Simulation summary

At the ωB97X-D3(BJ) level, gaseous MoH(EtCp)2 shows a μ of 0.25 D.
According to r²SCAN, Ga on Nb's site in Nb4N3 (I4/mmm) (the lowest of the inequivalent sites, rich limits set by the pure elements or spontaneous vacancies, ignoring other compounds) (remark: not checked against measurements) has a solution energy of Ga under Nb-rich conditions, relative to bulk Ga of 2.59 eV and a solution energy of Ga under N-rich conditions, relative to bulk Ga of 0.96 eV.
According to r2SCAN+rVV10//rev-vdW-DF2, the reaction Mo((CH3)3CN)2(N(CH3)2)2* → Mo((CH3)3CN)2(CH3NCH2)(N(CH3)2)* + H* on Mo(110) precovered with 24.0 B per nm² (1.75 nm² cell) (remark: the same calculation in rev-vdW-DF2 missed its lab check on clean surfaces' barriers; the search may have missed a lower arrangement of the layer) has an E$_{TS}$ − E$_{IS}$, with the adsorbed reactant as initial state of 0.89 eV and a transition-state energy referenced to the vapour-phase reactant of -3.49 eV.
According to HSE, the H interstitial near the interfaces of a Hf$_{0.5}$Zr$_{0.5}$O$_{2}$/SiO$_{2}$/Si(001) gate stack (1.3 Å into the amorphous SiO$_{2}$ film, measured from interface 1 (top (001) surface of Si in contact with SiO$_{2}$), bonds to Si: 1 at charge +1, 1 at charge -1) (remark: one site in one model; its rebonding leaves an atom further out short of a bond; not converged with the cell's size; this method missed its lab check) has a vertical CTL (0 → +1) referenced to the Si VBM of 0.19 eV, an E$_{relax}$ after vertical transition (0 → +1) of 0.15 eV and a configuration coordinate displacement ΔQ for the +1/0 transition of 2.1 amu^½ Å.
At the r²SCAN level, La migration by the vacancy mechanism in Ta2N (P-31m) (on Ta's site, paired with a vacancy of Ta) (remark: not checked against measurements) shows an E$_{b}$(solute–vacancy), with E$_{b}$ > 0 for attraction of 1.11 eV.
At the harmonic transition-state theory on rev-vdW-DF2 level, MoOI$_{2}$* → MoI$_{2}$* + O* on the Mo/Si-terminated (110) surface of tetragonal MoSi$_{2}$ (remark: this method missed its lab check on barriers) shows a log10 of the rate constant of the forward reaction in s⁻¹ at 200 °C of 2.1, a log10 of the rate constant of the forward reaction in s⁻¹ at 300 °C of 4.0, a log10 of the rate constant of the forward reaction in s⁻¹ at 400 °C of 5.4 and a log10 k$_{b}$ (s⁻¹ per site, unit coverages) at 300 °C of 7.5.
According to PBEsol on HSE06 geometries, a magnesium–hydrogen defect pair ($\mathrm{Mg_{Ga}}$–$\mathrm{H_{i}}$) in zinc-blende gallium arsenide (charge -1, spin 1/2, about Cs symmetry, nucleus: Ga with 4 As at 2.41 to 2.47 Å, 4.86 Å from the atom with the most spin) (remark: this charge is never the stable one; not fully relaxed; the isotropic part lacks core polarization) has an A$_{iso}$(⁶⁹Ga) of 220 MHz and a Ga-69 dipolar hyperfine constant A$_{dip}$ (A∥ = A$_{iso}$ + 2A_dip) of 3.94 MHz.
According to r²SCAN, vanadium aluminum carbide (V$_{2}$AlC) (P6$_{3}$/mmc, no. 194) (MAX phase, (10$\bar{1}$0)[$\bar{1}$2$\bar{1}$0] shear, other stresses relaxed) has a strain energy at 1.4% shear strain of 0.9 meV/atom, a strain energy at 3.5% shear strain of 5.9 meV/atom, a strain energy at 7% shear strain of 23.2 meV/atom, a strain energy at 10.5% shear strain of 51.8 meV/atom, a strain energy at 14% shear strain of 91.6 meV/atom and a strain energy at 17.5% shear strain of 141.2 meV/atom.
According to r2SCAN+rVV10, a Cl atom (in Cl2Sn; bonded to Sn; one of 2 alike) of the adsorbed product of the step O-H* + O-SnCl3* → (O)2SnCl2* + HCl (earlier: SnCl4 binds at O-H and loses Cl as HCl) on a-SiO$_{2}$ (4.1 OH/nm²) (adsorbed at a surface density of 0.69 × 10¹⁴ per cm²) (remark: one small patch, and a learned potential made the glass; the surface is metastable, as it has a lower form; the product may have lower forms) has a length of the Cl–Sn bond of 2.29 Å and a height z (z = 0 at the top heavy atom of the adsorbate-free surface) of -1.0 Å.
According to ωB97X-D3(BJ), gaseous V(OH)(OEt)3 (name: triethoxo(hydroxo)vanadium) has a length of the shortest bond between central V and ligand O of 1.760 Å, a longest center-to-ligand V–O distance of 1.795 Å, a smallest O–V–O valence angle of 103 ° and a maximum O–V–O valence angle of 114 °.
According to HISS, a mercury dopant on a magnesium site in periclase (magnesium oxide) (total magnetization (μB): 2 for q = +2, 1 for q = +1) (remark: such values missed their lab check) has a classical (Franck-Condon) emission energy for radiative electron capture at charge +2 of 5.71 eV and a vertical photoionization energy for hole emission from charge state +2 of 2.10 eV.
According to HSE06 ΔSCF on r2SCAN+rVV10 geometries, a surface Ti atom (bonded to 5 O, and to C of the adsorbate; 0.8 Å below the adsorbate-free surface's top heavy atom) beside intact adsorbed CO on clean anatase TiO$_{2}$(101) surface (adsorbed at a surface density of 0.86 × 10¹⁴ per cm²) (remark: its calibration, in a metal, may not carry over; less sure for a transition metal in a compound) has a Ti 2p3/2 core-level binding energy (CLBE, from the surface's pre-adsorption vacuum level, aligned to one measured peak) of 463.63 eV.
At the RPBE level, Zr at the coincidence interface of Ru(0001) with Si-terminated 3C-SiC(111) (one solute atom per 0.76 nm², matched at 4:3 surface cells, rotated by 30°, SiC strained by 1.4% and 1.4%) (remark: the same calculation in r2SCAN missed its lab check; an idealized interface, with no sites tried inside the SiC; a lower, rearranged form on a fracture surface isn't counted) shows a change in ideal work of separation per segregant atom, Rice-Wang thermodynamic model, segregant on the Ru fracture surface (negative if embrittling) of 0.32 eV.
At the PBEsol on r2SCAN geometries level, migration of the rhenium interstitial in titanium monosilicide (TiSi) (Pnma, no. 62) (axes b < c < a) (remark: not checked against measurements) shows a migration energy along [010] of 1.10 eV, a barrier to long-range 3D migration of 1.58 eV, a dissolution energy of Re at the rate-limiting saddle point (reference: bulk rhenium) of 6.14 eV, an energy of the true interstitial relative to the lowest-energy configuration, in which it occupies a host site of 0.26 eV and a direct interstitial hopping barrier (no intermediate substitutional configuration) of 0.84 eV.
At the HISS level, an O vacancy near the interface of Al2O3 on In-terminated InP(001) (4.6 Å into the amorphous Al2O3 from interface 1, the upper cation-terminated (001) face of InP against Al2O3, at a site bonded to 3 Al, Fermi level at the VBM of InP, against O2 molecules) (remark: one site in one model; a charge may be bound only by the small cell; not checked against measurements) shows a defect formation energy E$_{f}$ for q = +1 of 3.70 eV.
According to HSE06 on r2SCAN geometries, an O atom (bonded to 4 In; 3.84 Å from the defect) at an O vacancy (charge 0; the missing O was bonded to 2 In and 2 Zn; nearest metals In at 1.6 Å, In at 1.8 Å, Zn at 2.3 Å, Zn at 2.5 Å and Zn at 3.2 Å) in amorphous In-Ga-Zn oxide (In:Ga:Zn = 3:1:1) (remark: such values missed their lab check; a learned potential made the glass; includes a lasting rearrangement of the glass) has a ¹⁷O quadrupole coupling constant (C_Q) of 4.49 MHz.